DFT results

HfCrN<sub>2</sub> in #174, cell parameters taken from HfMoN<sub>2</sub> / WC (remark: doubtful) / electronic density of states near the Fermi level (within about 0.4 eV): 0.512 states/eV per atom